Calculated properties

Within DFT (PBEsol), ordered Na0.5Li0.5BiO3 (R3) (remark: doubtful) is found to have a directionally averaged hole effective mass (harmonic mean) of 6.401 m_e. Within PET-OMAD-S (machine-learned potential), Hf4Mo2CN5 (P-3m1) is found to have a shear modulus (VRH average) of 131.6 GPa, a Young's modulus (Voigt–Reuss–Hill average) of 339.8 GPa, a C11 of 454.2 GPa, a C12 of 176.4 GPa, a C13 of 182.2 GPa and a C33 of 454.7 GPa. Within PBE+D4, ordered Mg0.5Cd0.5S (P3m1) (+4.5% uniaxial strain along [11-20]) is found to have an average volume per atom of 23.9 Å³/atom. CuGaO2 (Cmmm) (started as Cmmm (form 1)) was studied in PBE+U (remark: doubtful), where its electronic DOS in a window of about ±0.2 eV centered on the Fermi energy equals 0.119 states/eV per atom.